Computed values

Task: estimate the rev-vdW-DF2//r2SCAN+rVV10 result for the reaction [O]* + MoCl5 → Cl* + [O]MoCl4 at a full inhibitor layer of butanoic acid (bound by nPrCOOH → C4H7O* + O* + ½ H2; 4.0 per nm²) on clean W(110) (1.48 nm² periodic slab model) (remark: not checked against measurements; an unconfirmed saddle).
Answer: transition-state energy relative to the separated reactants -1.01 eV and E_a from the adsorbed state 0.11 eV

Task: estimate the ωB97M-V//r2SCAN+rVV10 result for the reaction N-H* + Ru(tmm)(CO)3 → N-Ru(CO)3(tmm·H)* (Ru(tmm)(CO)3 = tricarbonyl(trimethylenemethane)ruthenium) at a full inhibitor layer of 2,2,6,6-tetramethyl-3,5-heptanedione (enol) (bound by Hthd + NH2* → C11H19O2* + NH3; 1.7 per nm²), less one molecule per cell, on amorphous Si3N4 with 4.3 NH2 and 4.3 NH per nm² (1.16 nm² cell) (remark: not checked against measurements; from a constrained structure, not a true saddle; its edge-sharing tetrahedra may be unusually reactive; one patch of a glass that a learned potential made; the reference layer relaxed to a lower form; the slab has a lower form; the true top may be higher).
Answer: transition-state energy relative to the separated reactants 0.53 eV, E_a from the adsorbed state 1.42 eV and inhibitor-induced shift in transition-state energy (inhibited minus uninhibited surface, each at its best site) -0.02 eV

Task: estimate the ωB97M-V//r2SCAN+rVV10 result for the reaction O-H* + Ru(tmm)(CO)3 → O-Ru(CO)3(tmm·H)* (Ru(tmm)(CO)3 = tricarbonyl(trimethylenemethane)ruthenium) at a full inhibitor layer of benzotriazole (bound by benzotriazole + OH* → C6H4N3* + H2O; 2.1 per nm²) on amorphous SiO2 with 4.1 OH per nm² (1.45 nm² cell) (remark: not checked against measurements; one patch of a glass that a learned potential made; the slab has a lower form).
Answer: transition-state energy relative to the separated reactants 0.58 eV, E_a from the adsorbed state 1.46 eV, inhibitor-induced shift in transition-state energy (inhibited minus uninhibited surface, each at its best site) 0.45 eV and reaction energy from the separated reactants to the adsorbed products -0.95 eV

Q: What does optB88-vdW//r2SCAN+rVV10 give for the reaction Ru(EtCp)2 → C14H17Ru* + H* (by C-H scission, on the surface's metal atoms; Ru(EtCp)2 = bis(ethylcyclopentadienyl)ruthenium) at a full inhibitor layer of butyltrihydroxysilane (bound by Si(nBu)(OH)3 → SiC4H11O3* + ½ H2; 5.6 per nm²) on bare TiN(100) surface (1.78 nm² periodic slab model) (remark: not checked against measurements; a surface atom is drawn up, over an unknown barrier; from a constrained structure, not a true saddle)?
A: The transition-state energy relative to the separated reactants is 8.27 eV and the inhibitor-induced shift in transition-state energy (inhibited minus uninhibited surface, each at its best site) is 8.06 eV.

Task: estimate the optB88-vdW//r2SCAN+rVV10 result for the reaction [CH3O3S]* + HfCl4 → Cl* + [CH3O3S]HfCl3* at a full inhibitor layer of methanesulfonic acid (bound by MeSO3H → CH3SO3* + ½ H2; 5.4 per nm²) on clean Cu(111) (1.48 nm² periodic slab model) (remark: not checked against measurements; the reference layer relaxed to a lower form).
Answer: transition-state energy relative to the separated reactants 0.21 eV, E_a from the adsorbed state 1.32 eV and reaction energy from the separated reactants to the adsorbed products -1.57 eV

Task: estimate the rev-vdW-DF2//r2SCAN+rVV10 result for the reaction Ru(acac)2(CO)2 → Ru(acac)2(CO)* + CO* (with further changes of bonds; Ru(acac)2(CO)2 = bis(acetylacetonato)dicarbonylruthenium) on bare C54-TiSi2(001) (1.57 nm² cell) (remark: r2SCAN+rVV10 missed its lab check on barriers; a lower path may exist; the slab has a lower form).
Answer: transition-state energy relative to the separated reactants -1.92 eV

Task: estimate the rev-vdW-DF2 on r2SCAN+rVV10 geometries result for the reaction Si-CH3 + H2O → Si-OH + CH4 of one molecule with one Si-CH3 bond in organosilicate glass (SiCOH) with one methyl group to three Si (modelled as Si30C10O55H30) (at one 1.83 Å bond picked for a low transition state, with the attacked Si bonded to 3 O and 1 C, and the leaving C to 3 H and 1 Si at angles of 110°, 111° and 112° to the bond) (remark: barely checked against measurements; the glass is a bond-switching model; probably about 0.2 eV too low, to judge by coupled cluster on molecules).
Answer: energy of the activated complex relative to the free gas and the bare glass 1.43 eV and transition-state energy above the molecule's lowest state beside the bond 1.32 eV

Q: What does optB88-vdW//r2SCAN+rVV10 give for the reaction Zr(NMe2)4 → Zr(NMe2)3* + NMe2* (Zr(NMe2)4 = tetrakis(dimethylamido)zirconium) at a full inhibitor layer of acetic acid (bound by AcOH + OH* → C2H3O2* + H2O; 4.5 per nm²), less one molecule per cell, on hydroxylated ZrO₂(-111) in the monoclinic phase, with 4.5 bridging OH/nm² (1.33 nm² periodic slab model) (remark: not checked against measurements; from a constrained structure, not a true saddle)?
A: The transition-state energy relative to the separated reactants is -0.20 eV, the E_a from the adsorbed state is 1.09 eV and the inhibitor-induced shift in transition-state energy (inhibited minus uninhibited surface, each at its best site) is 1.23 eV.

Q: What does optB88-vdW//r2SCAN+rVV10 give for the reaction Ru(EtCp)(dmpd) → C14H19Ru* + H* (by C-H scission; Ru(EtCp)(dmpd) = (2,4-dimethylpentadienyl)(ethylcyclopentadienyl)ruthenium) on clean Ru(0001) (1.01 nm² periodic slab model) (remark: r2SCAN+rVV10 missed its lab check on barriers; a lower path may exist)?
A: The transition-state energy relative to the separated reactants is -1.05 eV.

Task: estimate the HSE06-D3(BJ)//r2SCAN+rVV10 result for the reaction Mo(cht)(CO)3 → Mo(cht)(CO)2* + CO (Mo(cht)(CO)3 = tricarbonyl(cycloheptatriene)molybdenum) at a full inhibitor layer of bis(dimethylamino)dimethylsilane (bound by SiMe2(NMe2)2 + H* → SiC4H12N* + C2H7N; 1.8 per nm²), less one molecule per cell, on a-Al₂O₃ (7.2 OH/nm²) (1.11 nm² periodic slab model) (remark: not checked against measurements; one patch of a glass that a learned potential made; the slab has a lower form).
Answer: transition-state energy relative to the separated reactants 0.42 eV, E_a from the adsorbed state 1.54 eV, inhibitor-induced shift in transition-state energy (inhibited minus uninhibited surface, each at its best site) 0.15 eV, reaction energy from the separated reactants to the adsorbed products -0.09 eV and E(separated products) − E(separated reactants) -0.29 eV

Q: What does r2SCAN+rVV10 give for the reaction Hf(NMe2)4 → C8H23HfN4* + H* (by C-H scission; Hf(NMe2)4 = tetrakis(dimethylamido)hafnium) at a full inhibitor layer of ethanol (bound by EtOH → C2H5O* + ½ H2; 5.9 per nm²), less one molecule per cell, on clean Mo(110) (1.54 nm² periodic slab model) (remark: not checked against measurements; the reference layer relaxed to a lower form)?
A: The transition-state energy relative to the separated reactants is 0.46 eV, the E_a from the adsorbed state is 1.12 eV, the inhibitor-induced shift in transition-state energy (inhibited minus uninhibited surface, each at its best site) is 3.70 eV and the reaction energy from the separated reactants to the adsorbed products is -0.60 eV.

Task: estimate the rev-vdW-DF2 on r2SCAN+rVV10 geometries result for the reaction Sc-O + H2O → Sc-OH + H-O of one molecule with one Sc-O bond in Sc₂O₃ (amorphous) (at one 2.11 Å bond picked for a low transition state and for a low product, with the attacked Sc bonded to 6 O, and the leaving O to 4 Sc at angles of 101°, 104° and 113° to the bond) (remark: barely checked against measurements; a learned potential made the glass; probably about 0.2 eV too low, to judge by coupled cluster on molecules; the search is unsure in glasses with a metal; the attacked bond doesn't fully break).
Answer: energy of the activated complex relative to the free gas and the bare glass 0.04 eV and transition-state energy above the molecule's lowest state beside the bond 0.58 eV

Q: What does optB88-vdW//r2SCAN+rVV10 give for the reaction [C6H5N]H* + Ru(EtCp)2 → [C6H5N]Ru(EtCp)* + EtCpH (Ru(EtCp)2 = bis(ethylcyclopentadienyl)ruthenium) at a full inhibitor layer of aniline (bound by aniline + OH* → C6H6N* + H2O; 2.7 per nm²), less one molecule per cell, on a-TiO₂ (4.1 OH/nm²) (1.46 nm² periodic slab model) (remark: not checked against measurements; an unconfirmed saddle; one patch of a glass that a learned potential made)?
A: The transition-state energy relative to the separated reactants is 0.89 eV and the E_a from the adsorbed state is 2.29 eV.

Q: What does rev-vdW-DF2//r2SCAN+rVV10 give for the reaction MoO2Br2 → MoO2Br* + Br* (with one of the surface's OH pulled off it and onto the Mo) on Cu₂O(100) surface bearing 5.6 bridging OH groups per nm², representing the native oxide of copper (1.43 nm² periodic slab model) (remark: r2SCAN+rVV10 missed its lab check on barriers)?
A: The transition-state energy relative to the separated reactants is -0.57 eV.

Q: What does PBE0-D3(BJ) on r2SCAN+rVV10 geometries give for the reaction Si-O + HF → Si-F + H-O of one molecule with one Si-O bond in methylated silica glass (SiCOH) with three Si atoms for every two methyl groups (simulation cell Si₂₇C₁₈O₄₅H₅₄) (single typical site: bond length 1.63 Å, Si under attack with 3 O and 1 C neighbors, departing O with 2 Si neighbors and a bond angle of 145°) (remark: barely checked against measurements; the glass is a bond-switching model; probably about 0.2 eV too low, to judge by coupled cluster on molecules)?
A: The energy of the activated complex relative to the free gas and the bare glass is 1.06 eV and the transition-state energy above the molecule's lowest state beside the bond is 1.38 eV.

Q: What does PBE0-D3(BJ) on r2SCAN+rVV10 geometries give for the reaction Ga-O + H2 → Ga-H + H-O of one molecule with one Ga-O bond in InGaZnO₄ (amorphous) (one site selected for a low-lying product, d(Ga–O) = 1.84 Å, attacked Ga with 4 O neighbors, leaving O with 2 Ga and 1 Zn, ∠ at O = 89° and 96° from this bond) (remark: barely checked against measurements; a learned potential made the glass; probably about 0.2 eV too low, to judge by coupled cluster on molecules; the search is unsure in glasses with a metal; reducing the cations instead may be far more favourable; leaves out any barrier to the bond's final parting)?
A: The energy of the activated complex relative to the free gas and the bare glass is 1.64 eV and the transition-state energy above the molecule's lowest state beside the bond is 0.78 eV.

Q: What does r2SCAN+rVV10 give for the reaction Hf(NEtMe)4 → Hf(NEtMe)3* + NEtMe* (Hf(NEtMe)4 = tetrakis(ethylmethylamido)hafnium) on a-Ta₂O₅ (4.7 OH/nm²) (1.27 nm² periodic slab model) (remark: this method missed its lab check on barriers; one patch of a glass that a learned potential made; other bonds change too; the slab has a lower form)?
A: The transition-state energy relative to the separated reactants is -1.46 eV.

Task: estimate the rev-vdW-DF2 on r2SCAN+rVV10 geometries result for the reaction Si-O + H2 → Si-H + H-O of one molecule with one Si-O bond in H-containing amorphous SiOCN (11 at.% H, simulated as Si₄₀O₄₀N₁₈C₁₀H₁₄) (one bond selected for low E_TS, r = 1.67 Å, θ(Si–O–Si) = 158°, nearest neighbors of attacked Si: 3 O and 1 C, of leaving O: 2 Si) (remark: barely checked against measurements; the glass is a bond-switching model; other bonds change too; probably about 0.2 eV too low, to judge by coupled cluster on molecules; the highest of 2 saddles).
Answer: energy of the activated complex relative to the free gas and the bare glass 1.79 eV and transition-state energy above the molecule's lowest state beside the bond 1.92 eV